DFT results

LiNCO (R3m)
functional: PBEsol
frequency of the lowest Γ-point optical mode (negative values denote imaginary frequencies): 88.81 cm-1

aluminium
functional: PBEsol
lattice constant a: 4.014 Å
mass per unit volume: 2.772 g/cm3
mean nearest-neighbour distance: 2.838 Å
shortest Al–neighbor distance in the first coordination shell: 2.838 Å
d_max from Al to its first coordination shell: 2.838 Å
experimental value: a = 4.05 Å (fcc, 298 K, X-ray diffraction), density 2.7 g/cm³ (fcc)